Simulation summary

La4RhAg (C2/c, no. 15) / r²SCAN / net magnetic moment: 0.0 μB per atom